formula, symmetry, case, theory, lowest optical phonon at the zone centre (negative if imaginary) [cm⁻¹]
monoclinic KY₂AgO₄, C2/m, -, GGA-PBEsol, -32.40
trigonal In₂AlP₂As, P3m1, -, PET-OMAD-S+D3(BJ) (machine-learned potential), 40.44
rhombohedral GeBiSbTe₄, R3m, -, LDA, 42.03
monoclinic RuNiGeSi, P2₁, -, SevenNet-0 (machine-learned potential), 78.91
rhombohedral Ga₃B₂As₄Sb, R3m, -, GGA-PBE, 37.77
trigonal GeSi₄C, P3m1, -, PET-MAD-S 1.6 (machine-learned potential), 102.3
hexagonal BP (boron monophosphide), P6₃/mmc, "two-dimensional structure, 2 layers", rev-vdW-DF2, 36.30
monoclinic Na₃Pb₂, C2/m, -, PET-OMat-S (machine-learned potential), 42.75
rhombohedral BiSbSTe₂, R3m, -, PET-OMat-S+D3(BJ) (machine-learned potential), 49.13
rhombohedral ScInN₂, R3̄m, -, MACE-MPA-0+D3(BJ) (machine-learned potential), 92.47
ZrSnS4, P2/m, -, PBE+D3(BJ), 40.22
rhombohedral GeSb₂SeTe₃, R3m, -, LDA, 40.33
trigonal Ga₂Al₂N₃P, P3m1, -, MACE-MPA-0 (machine-learned potential), 82.66
orthorhombic NbWTi₂O₈, Immm, -, GGA-PBEsol, -98.64
MnNiS2, R-3m, -, PET-OMat-S (machine-learned potential), 130.0
orthorhombic Fe₆Co₅Ni, Cmmm, -, EAM (force field), 68.40
PtPdGeSi, Pmn21, -, MACE-MPA-0 (machine-learned potential), 52.78
monoclinic TiSn₂S₆, C2/m, -, PET-OMat-S+D3(BJ) (machine-learned potential), -94.92
rhombohedral Cd₂Hg₂ZnTe₅, R3m, -, PET-OMAD-S (machine-learned potential), 15.64
hexagonal CoAg, P6₃/mmc, -, EAM (force field), 61.13
orthorhombic IrPtSi₂, Pmc2₁, -, PET-OMAD-S (machine-learned potential), 55.67
monoclinic MgSb₂, P2₁/m, -, PET-OMat-S (machine-learned potential), 44.99
trigonal PbSnSSe, P3m1, -, GGA-PBEsol, 38.62
tetragonal Nb₂Cr₂CN, P4mm, -, SevenNet-l3i5 (machine-learned potential), -62.57